Computed values

When HfTaNb2C4 (space group P2/m) is calculated with DFT (r2SCAN), the width of hyperbolic range is 0.00 eV and the mean interband ε2 from 800 to 2500 nm is 21.
We ran DFT (r2SCAN) on rhombohedral CaLa2Cu9 (space group R-3m) and found that its width of hyperbolic range is 0.00 eV and its mean interband ε2 from 800 to 2500 nm is 61.
When tetragonal Mg3AgGa2 (space group P4/mmm) is calculated with DFT (r2SCAN), the width of hyperbolic range is 0.00 eV and the mean interband ε2 from 800 to 2500 nm is 46.
We ran DFT (r2SCAN) on trigonal BaMgAg2Zn2 (space group P-3m1) and found that its width of hyperbolic range is 0.00 eV and its mean interband ε2 from 800 to 2500 nm is 29.
When monoclinic Mg3Au4Ga2 (space group C2/m) is calculated with DFT (r2SCAN), the width of hyperbolic range is 0.00 eV and the mean interband ε2 from 800 to 2500 nm is 44.
When Sr3Ag2Al7 (space group R-3m) is calculated with DFT (r2SCAN), the width of hyperbolic range is 0.00 eV and the mean interband ε2 from 800 to 2500 nm is 36.
We ran DFT (r2SCAN) on hexagonal Ca2PdAl3 (space group P63/mmc) and found that its width of hyperbolic range is 0.00 eV and its mean interband ε2 from 800 to 2500 nm is 34.
When hexagonal AgNb3S6 (space group P63/mcm) is calculated with DFT (r2SCAN), the width of hyperbolic range is 0.57 eV and the mean interband ε2 from 800 to 2500 nm is 2.7.
When monoclinic La2Au7Al3 (space group P2/m) is calculated with DFT (r2SCAN), the width of hyperbolic range is 0.00 eV and the mean interband ε2 from 800 to 2500 nm is 40.
We ran DFT (r2SCAN) on tetragonal LaY2MgCo (space group P4/mmm) and found that its width of hyperbolic range is 0.00 eV and its mean interband ε2 from 800 to 2500 nm is 39.
When Fe3Ge2 (space group P-6m2) is calculated with DFT (r2SCAN), the width of hyperbolic range is 0.00 eV and the mean interband ε2 from 800 to 2500 nm is 27.
We ran DFT (r2SCAN) on Mg7Rh3 (space group C2/m) and found that its width of hyperbolic range is 0.00 eV and its mean interband ε2 from 800 to 2500 nm is 28.